Ti2AgAl3 (Cmmm)
functional: DFT-HSE06
cell volume per atom: 16.1 Å³ per atom